M'-lutetium tantalate (P2/c) by r2SCAN, of the electrons alone, at long wavelengths => birefringence magnitude 0.083
CsCaAs (Pnma), (201) surface by r2SCAN+rVV10 => specific surface energy 0.5 J m⁻²